Simulation summary

compound, symmetry, case, theory, remark, surface energy [J/m²]
PbPt4Ge6P6, R-3, (01-12) face, PBEsol, -, 1.30
α-GeSe, Pnma, (100) surface, r2SCAN+D4, -, 0.22
Sn4Mn4La3Sr, Pm, (10-1) face, r2SCAN, -, 0.83
GaCuGeSiP4, I-4, (112) face, r2SCAN, may be polar, 1.16
GeSiB5, C2, (001) face, r2SCAN+rVV10, -, 2.70
ZnBr2, Ibam, (130) face, r2SCAN+rVV10, -, 0.11
gamma′-Co4N, -, (111) face, r2SCAN, -, 1.99
CuHfSi, Pnma, (112) face, PBEsol, -, 2.12
Ga2MgSiAs4, I-42m, (110) face, r2SCAN, -, 0.72
α-PbO2-type GeO2, -, (021) face, PBEsol, -, 1.20
MgNa6Cl8 Suzuki phase, -, (311) face, r2SCAN, -, 0.37
Zn2CaN2, P-3m1, (01-11) face, r2SCAN, -, 0.94
Sr7LaPt2, C2/m, (110) surface, r2SCAN, -, 0.34
(C2H6)(CH4)(HCl)2(PBrF2), P1, (01-1) face, r2SCAN+rVV10, perhaps lowered by a distortion, 0.07
InSBr, Pbca, (001) face, r2SCAN, -, 0.03
Zr2ScN3, P4/nmm, (110) face, r2SCAN, -, 1.53
Al2HfGe, I4/mmm, (112) face, r2SCAN, -, 1.09
Ti9Sc8ZnN18, R3m, (0001) face, r2SCAN, -, 1.42
Na4Cl, R-3m, (01-18) surface, r2SCAN, perhaps lowered by a distortion, 0.22
HfSF, P213, (201) face, r2SCAN, perhaps lowered by a distortion, 0.11
CoO2, Pbcn, (221) face, r2SCAN, -, 1.40
Ca3Ta2Si, P4/nmm, (001) surface, r2SCAN, -, 0.54
NbZr2GaO8, I-42m, (001) face, r2SCAN, -, 1.08
Hf7Cu10, Cmce, (110) surface, r2SCAN, -, 2.10
ordered Sn0.5Ge0.5S, P21, (010) face, r2SCAN+rVV10, -, 0.43
ordered Ge0.75Si0.25S2, P-4m2, (113) face, r2SCAN+rVV10, -, 0.78
Ir2InP, Pmmn, (001) surface, r2SCAN, -, 1.33
ScMgNaTeSe2, Imm2, (103) face, r2SCAN, -, 0.33
Fe2VAl, Fm-3m, "(111) surface, no spin", r2SCAN, may be polar, 3.89
L11 PtCo, R-3m, (01-15) face, r2SCAN, -, 1.92
NbTe5, Cmcm, (010) face, r2SCAN+rVV10, -, 0.15
TaAlNa2O5, Cc, (101) face, r2SCAN, -, 1.34